Computed values

r2SCAN+rVV10 gives HCl adsorbed on the clean Pd(111) surface (coverage 0.95 per nm², reacted: split into Cl (on Pd) and H (on Pd), 1 Cl-H bond opened) a shortest bond length between an Cl atom of the adsorbate and an Pd atom of the surface of 2.39 angstrom and a shortest bond length between an H atom of the adsorbate and an Pd atom of the surface of 1.75 angstrom.